Compound	Symmetry	System	Theory	Remark	Result
Ag₂BiF₈Sr	P1̄, #2	neutral Agᵢ center, 36-atom host supercell, chemical potentials taken from the elemental phases	r2SCAN	-	formation energy E_f 0.2 eV
Ga₂RhSc₃(110) slab	P4/mmm, #123	7.0 Å thin film	PBEsol	-	surface energy σ 1.5 J m-2
Cd₃Mg₂STe₄(010) slab	Cm, #8	6.7 Å thin film	WC	-	calculated band-gap energy 1.9 eV
ZnPb3Se4	Pm-3m	-	PBEsol	doubtful: the cell and its end members may not have kept one structure	E_mix (ref. PbSe and ZnSe, both Fm3̄m) 108.8 meV/atom
ZnTiN2	I-42d	neutral Ti vacancy, 40-atom cell, from the pure elements	HSE06	doubtful: it includes the strain energy of another functional's geometry	formation energy E_f 11.9 eV
B₆Y	Pm3̄m, #221	-	LDA	-	DOS within ~0.2 eV of EF 0.123 states/eV per atom
AlGa₂Mg₃	-	thin film exposing the (010) face, approximately 7 Å in thickness, {001}-oriented with respect to the parent tetragonal axes	PBEsol	-	cell length a 5.673 Å; unit-cell parameter b 5.846 Å; average nearest-neighbour interatomic distance 2.796 Å; geometric thickness (center to center of the outermost atoms) 4.730 Å
Ba₂GeO₂Te₂(110) slab	P2₁/m, #11	9.3 Å thin film	LDA	-	ionisation energy 3.4 eV
PtSe₁₀Sn₄	P3̄m1, #164	neutral V_Sn center (site 2 of 2), 45-atom host supercell, chemical potentials taken from the elemental phases	rVV10	-	formation energy E_f 3.6 eV
Ag₂Sc₂Se₃Sr₂Te₃	Amm2, #38	-	r2SCAN+rVV10	doubtful: it includes the strain energy of another functional's geometry	E_f -1.4 eV atom⁻¹
As₂Co₂Ti	P3̄m1, #164	-	PBEsol+DMFT	-	highest long-lived on-site d-electron moment in the paramagnetic (PM) phase 0.187 Bohr magnetons; largest equal-time local magnetic moment of any d shell 1.619 Bohr magnetons; mass enhancement factor 1.342
VZrS2Se2	P-3m1	As substituting for Se, 25% As	TPSS	-	DOS within ~0.4 eV of EF 0.449 states/eV per atom; spin polarisation of the electronic states near the Fermi level 31.67 %; net spin magnetisation per cell 1.063 Bohr magnetons; largest local spin magnetic moment μ_spin 1.225 Bohr magnetons